First-principles data

HfIr5Al4 (P4/mmm), Ru substituting for Ir (13-fold site), 1 in 20 / HSEsol / electronic density of states near the Fermi level (within about 0.4 eV) 0.145 states/eV per atom